Q: What does DFT (PBEsol) give for Hf4TiVN4 [Cm]?
A: The density of states within about 0.2 eV of the Fermi level is 0.466 states/eV per atom.